Calculated properties

| Compound | Symmetry | Functional | Mean Ti–neighbor distance (3 nearest neighbors) [Å] | Mean Zr–neighbor distance (3 nearest neighbors) [Å] |
|---|---|---|---|---|
| Ti2Zr4O3 | C2/m | r2SCAN meta-GGA | 2.233 | 2.289 |